Computed values

gas-phase reaction MoO2I2 → MoO2I + I by CCSD(T)//PBE0-D3(BJ) => BDE at 298 K 279.7 kJ mol⁻¹
gas-phase reaction AlMe2(OPh) → AlMe2 + OPh by r2SCAN-D4//PBE0-D3(BJ) (remark: not checked against measurements) => BDE at 298 K 401.9 kJ mol⁻¹
the gas-phase reaction Rh(CO)3(NO) → Rh(CO)2(NO) + CO by PBE0-D3(BJ) (remark: not checked against measurements) => BDE at 298 K 100.2 kJ mol⁻¹, entropy of reaction at 298 K and 1 bar 161 J/(mol K)
the gas-phase reaction AlCl2(NHMe) → AlCl2 + NHMe by ωB97M(2)//PBE0-D3(BJ) (remark: not checked against measurements) => BDE at 298 K 419.3 kJ mol⁻¹